Computed values

| compound | space group | method | result |
|---|---|---|---|
| FeCo$_{2}$Al$_{8}$ | #71 | r2SCAN | shortest Fe–Al bond length 2.47 Å; shortest Co–Al bond length 2.48 Å |
| Ba$_{2}$Ag$_{3}$Ga$_{5}$ | #115 | r2SCAN | shortest Ag–Ga bond length 2.66 Å; smallest gallium–gallium separation d$_{min}$ 2.68 Å; smallest silver–silver separation d$_{min}$ 2.74 Å; shortest Ba–Ga bond length 3.49 Å |
| LiFe(SeO$_{3}$)$_{2}$ | #122 | r2SCAN+U | shortest Se–O bond length 1.69 Å; shortest Fe–O bond length 1.99 Å; shortest Li–O bond length 1.99 Å |
| MgPtIn | #189 | r2SCAN | shortest Mg–Pt bond length 2.66 Å; shortest Pt–In bond length 2.83 Å |
| Zn$_{2}$InAl | #166 | r2SCAN | shortest Zn–Al bond length 2.66 Å; shortest Zn–In bond length 2.88 Å |
| LaRh2In | P4/mmm | r2SCAN | shortest La–Rh bond length 2.94 Å; shortest Rh–In bond length 2.94 Å |
| PbC$_{12}$N$_{4}$H$_{10}$Br$_{2}$ | #2 | r2SCAN+rVV10 | shortest C–H bond length 1.08 Å; shortest C–N bond length 1.29 Å; smallest carbon–carbon separation d$_{min}$ 1.38 Å; shortest Pb–N bond length 2.67 Å; shortest H–Br bond length 2.79 Å |
| Ba$_{3}$Ga$_{2}$Pb$_{2}$ | #71 | r2SCAN | smallest gallium–gallium separation d$_{min}$ 2.43 Å; shortest Ga–Pb bond length 2.84 Å; shortest Ba–Ga bond length 3.60 Å |
| LaAuGe | P-6m2 | r2SCAN | shortest Au–Ge bond length 2.56 Å; shortest La–Au bond length 3.33 Å |
| TiSiAs | #129 | r2SCAN | smallest silicon–silicon separation d$_{min}$ 2.45 Å; shortest Ti–As bond length 2.63 Å |
| GdRuO$_{3}$ | #62 | r2SCAN | shortest Ru–O bond length 2.02 Å; shortest Gd–O bond length 2.27 Å |
| MgCo$_{4}$O$_{8}$ | #5 | r2SCAN+U | shortest Co–O bond length 1.83 Å; shortest Mg–O bond length 1.93 Å |
| Ag$_{2}$PbTiF$_{8}$ | #10 | r2SCAN | shortest Ti–F bond length 1.86 Å; shortest Ag–F bond length 2.36 Å; shortest Pb–F bond length 2.45 Å |
| CeNF | #166 | r2SCAN | shortest Ce–N bond length 2.27 Å; shortest Ce–F bond length 2.52 Å |
| MgV$_{2}$Br$_{6}$ | #12 | r2SCAN+U+rVV10 | shortest V–Br bond length 2.65 Å; shortest Mg–Br bond length 2.66 Å |
| Eu$_{3}$Sb$_{5}$O$_{12}$ | #217 | r2SCAN | shortest Sb–O bond length 1.96 Å; shortest Eu–O bond length 2.29 Å |